We ran vdW-DF-cx on monoclinic BaSnS3 [C2/m] and found that its ΔHf is -1.42 eV atom⁻¹.

We ran revTPSS on GeSi7 [I-42m] and found that its volume per atom is 20.2 Å3/atom.

When Ir2InSn [P4/mmm] is calculated with DFT-PBEsol (remark: without LO-TO splitting), the top zone-centre optical mode is 195 cm^-1.

We ran DFT-r2SCAN on monoclinic ordered Sn0.5Si0.125Ge0.375 [Cm] (+0.5% uniaxial strain along [001]) and found that its a-axis lattice constant is 16.03 Å, its b-axis lattice constant is 4.294 Å, its c is 7.470 Å, its density is 5.261 g/cm³, its avg. NN distance rNN is 2.542 Å and its minimum distance from Sn to its nearest neighbors is 2.619 Å.

When InGaAlN3 [P63mc] is calculated with DFT-HSE06, the calculated band-gap energy is 2.10 eV.

When monoclinic AuAsTe4 [C2/m] (+0.75% uniaxial strain along [100]) is calculated with DFT-r2SCAN, the lowest zone-center optical phonon frequency (negative if imaginary) is 14.15 cm^-1.

When rhombohedral GaAl3BAs5 [R3m] (-1.5% biaxial strain in the (0001) plane) is calculated with DFT-r2SCAN, the lowest zone-center optical phonon frequency (negative if imaginary) is 50.00 cm^-1.

When trigonal TiPt3S8 [P-3m1] is calculated with rVV10, the elastic stiffness constant C44 is 20.28 GPa and the polycrystalline Poisson's ratio ν (Hill average) is 0.240.